Simulation summary

When KSbO3 (R-3) is calculated with DFT-PBEsol (remark: doubtful), the direction-averaged hole mass m_h (harmonic mean) is 3.771 m_e.
When MnZn (Pm-3m, #221) is calculated with DFT-PBEsol, the DOS near E_F (about ±0.2 eV) is 0.535 states/eV per atom, the mean Fermi velocity ⟨v_F⟩ is 3.067 10⁵ m/s and the highest spin moment of any atom is 2.714 Bohr magnetons. In experiments on Mn0.50Zn0.50 (alloy, β1, CsCl type, Pm-3m), the ordered moment is 3.4 μB (for Mn, canted, total Mn moment, neutron diffraction).
We ran DFT-PBE on the (0001) surface of Fe2Ni (P-3m1) (7.4 Å film) and found that its surface energy per unit area is 2.18 J/m².
We ran PW91 on the GaIn2 (010) surface (Fmmm, #69) (4.8 Å thick) (remark: doubtful) and found that its DOS near E_F (about ±0.2 eV) is 0.642 states/eV per atom.